Simulation summary

Q: What does rev-vdW-DF2 give for the band of the antisymmetric Si-C stretch of CH3 bonded to Si (mixed with the rock of CH3 bonded to Si; 2 modes per cell) at the reacting site after the step N-H* + SiMe3Cl → N-SiMe3* + HCl on β-Si3N4(0001) with 6.0 NH2/nm² and 6.0 NH/nm² (cell covering 1.5 square nanometres) (remark: such values missed their lab check in r2SCAN+rVV10; the product may have lower forms; less sure, as it couples to atoms that were held)?
A: The intensity-weighted band center in the harmonic approximation is 673 cm-1.

Q: What does HSE06 at r2SCAN's lattice give for N on P's site next to a vacancy of Ga in zinc-blende GaP in F-43m (charge -3, C3v symmetry, local vibrational mode: the 2nd highest of 2, in a phonon gap) (remark: its lab check passed, but had no case like this)?
A: The harmonic wavenumber for a supercell of 64 lattice sites with single-k-point sampling is 305 cm-1.

Task: estimate the DFT (PBEsol) result for the band of the bend of OH bonded to Si (one mode per cell) at the reacting site after the step O-H* + O-Si(nPr)Cl2* → (O)2Si(nPr)Cl* + HCl (earlier: Si(nPr)Cl3 binds at O-H and loses Cl as HCl) on amorphous SiO2 surface model (OH coverage = 4.1 nm⁻²) (cell covering 1.5 square nanometres) (remark: such values missed their lab check in r2SCAN+rVV10; one small patch, and a learned potential made the glass; the product may have lower forms).
Answer: harmonic normal-mode frequency 878 cm-1

Q: What does RPBE at r2SCAN's lattice give for the C_La defect in hexagonal La2O3 in P-3m1 (charge +1, at a 4-fold site of O, 4-fold site of O and a 4-fold site of O, C1 symmetry, local vibrational mode: the 3rd highest of 6, mostly of atoms other than the defect's C) (remark: its lab check passed, but had no case like this; the structure may be metastable in r2SCAN)?
A: The mode frequency (harmonic) is 1004 cm-1.

Q: What does r2SCAN+rVV10 give for the band of the bend of SH bonded to Hf and Zn (the 3rd highest in wavenumber of 4 such; one mode per cell) at the reacting site after the step S-H* + HfCl4 → S-HfCl3* + HCl on zincblende ZnS(110) surface with one H2S adsorbed per surface Zn atom and 1/3 of the molecules dissociated to SH + H (cell covering 1.2 square nanometres) (remark: the product may have lower forms)?
A: The harmonic normal-mode frequency is 410 cm-1 and the harmonic freq. (deuterated, H → D) is 308 cm-1.

Q: What does r2SCAN meta-GGA give for the Vac_Ga–Si_Ga pair in wurtzite GaN (charge -2, C1 symmetry, local vibrational mode: the 5th highest of 6 found about its light atoms, in a phonon gap) (remark: its lab check passed, but had no case like this; the defect has a further local mode, which wasn't calculated)?
A: The mode frequency (harmonic) is 408 cm-1 and the harmonic LVM frequency ω with ³⁰Si instead of ²⁸Si as the defect Si atom is 402 cm-1.

Task: estimate the DFT (PBEsol) result for the band of the antisymmetric N-C stretch of CH3 bonded to N (mixed with the rock of CH3 bonded to N; the lower in wavenumber of 2 such; one mode per cell) at the reacting site before the step NMe2* + H* → HNMe2 (earlier: HNMe2 dissociates at a bond to H) on bare rhodium (111) substrate (cell covering 1.0 square nanometres) (remark: such values missed their lab check in r2SCAN+rVV10).
Answer: harmonic normal-mode frequency 997 cm-1

Task: estimate the rev-vdW-DF2 result for the band of the rock of CH3 bonded to N (the 2nd highest in wavenumber of 3 such; one mode per cell) at the reacting site after the step SiMe2(NMe2)2 → SiMe2(NMe2)* + NMe2* on pristine m-HfO2(-111) surface (cell covering 1.3 square nanometres) (remark: such values missed their lab check in r2SCAN+rVV10; the product may have lower forms).
Answer: harmonic normal-mode frequency 1141 cm-1

Q: What does r2SCAN+rVV10 give for the band of the bend of SiH bonded to three Si (2 modes per cell) at the reacting site after the step AsH3(g) → AsH2* + H* (at an adatom and the nearest rest atom (bare Si and bare Si)) on clean Si(111)-2×2 with adatoms (1.5 nm² cell) (remark: the product may have lower forms)?
A: The intensity-weighted band center in the harmonic approximation is 628 cm-1 and the harmonic freq. (deuterated, H → D) is 468 cm-1.

Task: estimate the rev-vdW-DF2 result for the band of the umbrella of CH3 bonded to Si (one mode per cell) at the reacting site after the step SiMe3(NMe2) → SiMe3* + NMe2* on bare molybdenum (110) substrate (cell covering 1.1 square nanometres) (remark: such values missed their lab check in r2SCAN+rVV10; the product may have lower forms).
Answer: harmonic normal-mode frequency 1200 cm-1

Q: What does r2SCAN+rVV10 give for the band of the rock of CH3 bonded to C (mixed with the N-C stretch of CH2 bonded to C and N; C-C stretch of CH3 bonded to C; the 2nd highest in wavenumber of 3 such; one mode per cell) at the reacting site after the step Hf(NEtMe)4 → Hf(NEtMe)3* + NEtMe* on bare Ge(100), with buckled dimers (p(2×2)) (1.3 nm² cell) (remark: the product may have lower forms)?
A: The harmonic normal-mode frequency is 890 cm-1 and the harmonic freq. (deuterated, H → D) is 722 cm-1.

Task: estimate the DFT (PBEsol) result for the band of the antisymmetric C-H stretch of CH2 bonded to C and Ru (one mode per cell) at the reacting site after the step Pt(MeCp)Me3 → C9H15Pt* + H* (Pt(MeCp)Me3 dissociates at a C-H bond of the ring's methyl) on bare ruthenium (0001) substrate (cell covering 1.0 square nanometres) (remark: such values missed their lab check in r2SCAN+rVV10; the product may have lower forms).
Answer: harmonic normal-mode frequency 3058 cm-1

Q: What does DFT (PBEsol) give for the band of the O-H stretch of OH bonded to Ga (one mode per cell) at the reacting site before the step O-H* + MoO2Cl2 → O-MoO2Cl* + HCl on amorphous InGaZnO4 with 6.9 OH per nm² (1.2 nm² cell) (remark: such values missed their lab check in r2SCAN+rVV10; one small patch, and a learned potential made the glass)?
A: The harmonic normal-mode frequency is 3717 cm-1.

Q: What does RPBE at r2SCAN's lattice give for Be on Si's site next to interstitial F in 4H-SiC in P63mc (4H polytype, charge 0, Cs symmetry, local vibrational mode: the only one) (remark: may lie within the host's longitudinal optical band)?
A: The mode frequency (harmonic) is 977 cm-1.

Q: What does PBEsol at r2SCAN's lattice give for the H_i–Si_Al pair in θ-Al2O3 (charge 0, C1 symmetry, local vibrational mode: the highest of 3, mainly a stretch of Si-H)?
A: The mode frequency (harmonic) is 2138 cm-1.

Task: estimate the PBEsol at r2SCAN's lattice result for the O_As–C_As pair in B3 AlAs (charge 0, Cs symmetry, local vibrational mode: the 2nd highest of 12 found about its light atoms) (remark: further local modes may be missing).
Answer: harmonic wavenumber for a supercell of 64 lattice sites with single-k-point sampling 608 cm-1